DFT results

InGaZnO₄ in the amorphous phase, O atom (neighbours Ga at 1.85 Å (which has 4 O), Ga at 1.86 Å (4 O), Zn at 2.00 Å (4 O); 2.83 Å from the defect) at an O vacancy (charge +2; the missing O was bonded to 1 In and 2 Ga; nearest metals In at 2.1 Å, Ga at 2.6 Å, Ga at 2.7 Å, Ga at 2.8 Å and Zn at 3.0 Å); DFT-r2SCAN (remark: not checked against measurements; a learned potential made the glass; includes a lasting rearrangement of the glass; without the cell's charged background, about 0.2 eV higher per unit of positive charge; with the core hole its sign may differ); initial-state O 1s binding-energy shift (relative to its element's mean in the defect-free film): 0.23 eV; initial-state O 1s binding-energy shift (relative to the same atom without the defect): -0.67 eV